{"compound": "trigonal Al₃PAsSb", "space_group": "#156", "system": "neutral antisite As on the P sublattice, 24-atom supercell", "method": "DFT-r2SCAN", "mean radial shift ⟨Δr⟩ of the defect's first neighbours (negative if inward) [Å]": 0.054, "maximum host-atom displacement Δr_max [Å]": 0.062}
{"compound": "monoclinic MgCaC₄", "space_group": "#8", "system": "neutral C vacancy defect (site 4 of 4), 24-atom supercell", "method": "DFT-PBE", "mean radial shift ⟨Δr⟩ of the defect's first neighbours (negative if inward) [Å]": -0.808, "maximum host-atom displacement Δr_max [Å]": 0.815}
{"compound": "trigonal hafnium(IV) oxide", "space_group": "#164", "system": "neutral O vacancy defect, 27-atom supercell", "method": "r²SCAN+D3(BJ)", "mean radial shift ⟨Δr⟩ of the defect's first neighbours (negative if inward) [Å]": 0.012, "maximum host-atom displacement Δr_max [Å]": 0.045}
{"compound": "rhombohedral Zr₃C₂", "space_group": "#167", "system": "neutral Zr vacancy defect, 30-atom supercell", "method": "DFT-r2SCAN", "mean radial shift ⟨Δr⟩ of the defect's first neighbours (negative if inward) [Å]": 0.178, "maximum host-atom displacement Δr_max [Å]": 0.234}
{"compound": "GaAlSb2", "space_group": "P3m1", "system": "neutral Sb vacancy (site 1 of 6), 36-atom cell", "method": "DFT (LDA)", "mean radial shift ⟨Δr⟩ of the defect's first neighbours (negative if inward) [Å]": -0.557, "maximum host-atom displacement Δr_max [Å]": 0.950}
{"compound": "monoclinic ordered AlAs₀.₇₅Sb₀.₂₅", "space_group": "#8", "system": "neutral Al vacancy defect (site 2 of 4), biaxial ε_∥ = +1.2%, (101̄0) plane in the ordered lattice's basis, cell size 32 atoms", "method": "DFT-PBEsol", "mean radial shift ⟨Δr⟩ of the defect's first neighbours (negative if inward) [Å]": -0.123, "maximum host-atom displacement Δr_max [Å]": 0.162}
{"compound": "rhombohedral WSiC₂", "space_group": "#160", "system": "neutral Si vacancy defect, 28-atom supercell", "method": "DFT-r2SCAN", "mean radial shift ⟨Δr⟩ of the defect's first neighbours (negative if inward) [Å]": 0.306, "maximum host-atom displacement Δr_max [Å]": 0.328}
{"compound": "InAlN2", "space_group": "I-42d", "system": "neutral Al-on-In antisite, 32-atom cell", "method": "DFT-PBEsol", "mean radial shift ⟨Δr⟩ of the defect's first neighbours (negative if inward) [Å]": -0.191, "maximum host-atom displacement Δr_max [Å]": 0.194}